{"formula": "WGeSi", "sg": "I4mm", "xc": "LDA", "N(E) within ~0.2 eV of E_F [states/eV per atom]": 0.169, "average Fermi velocity [10⁵ m/s]": 4.904}